{"compound": "Sr2Cu(HSeO3)2(SeO3)2", "space_group": "P-1", "method": "r2SCAN+U", "mean Sr Bader volume [Å^3]": 16.6, "mean Cu Bader volume [Å^3]": 11.8, "mean H Bader volume [Å^3]": 1.9, "mean Se Bader volume [Å^3]": 16.6, "mean O Bader volume [Å^3]": 15.0}
{"compound": "Ca3Hf2ZrAs6", "space_group": "C2/m", "method": "r2SCAN", "Bader partial charge averaged over Ca sites [e]": 1.41, "Bader partial charge averaged over Hf sites [e]": 1.89, "Bader partial charge averaged over Zr sites [e]": 1.85, "Bader partial charge averaged over As sites [e]": -1.65}
{"compound": "Tb2AuAl6Si4", "space_group": "R-3m", "method": "r2SCAN", "D(EF) [per eV per atom]": 0.22}
{"compound": "Sn3AsTeS", "space_group": "P21/m", "method": "r2SCAN+rVV10", "average interband ε₂ between 800 and 2500 nm": 13}